crystal, space group, system, theory, remark, result
Fe3Ni5, R3m, "Al substituting for Ni (site 1 of 5), 5% Al", DFT (PBEsol), -, density of states within about 0.4 eV of the Fermi energy 1.280 states/eV per atom; spin polarization around the Fermi energy -35.29 %; total spin magnetic moment of the cell 38.97 μ_B; highest spin moment of any atom 2.427 μ_B
BaMgAg2In2 intermetallic, P-3m1, -, r2SCAN meta-GGA, -, density of states within about 0.4 eV of the Fermi energy 0.454 states/eV per atom
zirconium rhodium phosphide ZrRh5P, P4/mmm, -, r2SCAN meta-GGA, -, density of states within about 0.4 eV of the Fermi energy 0.670 states/eV per atom
Sr2AuAg3Al4, P-4m2, "neutral Al vacancy (site 1 of 3), 30-atom cell", HSE06 hybrid DFT, -, density of states within about 0.4 eV of the Fermi energy 0.427 states/eV per atom
A15 V3Sb, -, "Ge replacing Sb (Ge_Sb), 1 in every 8 substituted", r2SCAN+SOC, -, density of states within about 0.4 eV of the Fermi energy 0.810 states/eV per atom
covellite CuS, P6_3/mmc, "P replacing S (P_S) (4-fold site), 16.7% P-doped", DFT (PBEsol), -, density of states within about 0.4 eV of the Fermi energy 0.326 states/eV per atom
strontium iridium nitride Sr3IrN3, P6_3/m, -, DFT-LDA, -, density of states within about 0.4 eV of the Fermi energy 0.627 states/eV per atom
RuCo5Ni4 intermetallic, Pm, "Mn replacing Co (Mn_Co) (site 3 of 5), 10% Mn-doped", HSE06 hybrid DFT, -, density of states within about 0.4 eV of the Fermi energy 0.274 states/eV per atom; spin polarization around the Fermi energy -17.08 %; total spin magnetic moment of the cell 30.57 μ_B; highest spin moment of any atom 3.844 μ_B
FeLaCN, P4/nmm, "Co replacing Fe (Co_Fe), 1 in every 8 substituted", HSE06 hybrid DFT, -, density of states within about 0.4 eV of the Fermi energy 0.103 states/eV per atom
Ag3Cu2Al3 intermetallic, P3m1, "neutral Cu vacancy (V_Cu) (next to 3 Ag and 9 Cu), 32-atom simulation cell", DFT (PBEsol), -, density of states within about 0.4 eV of the Fermi energy 0.299 states/eV per atom
TiTa2, I4/mmm, -, DFT-LDA, -, density of states within about 0.4 eV of the Fermi energy 1.627 states/eV per atom
Ge7Si4C, Cm, "neutral Si vacancy (V_Si) (site 3 of 4), 36-atom simulation cell", GFN1-xTB (tight binding), "doubtful: the cells may differ in a second way, such as a distortion that only some of them made, so their differences needn't come from the stated change", density of states within about 0.4 eV of the Fermi energy 0.307 states/eV per atom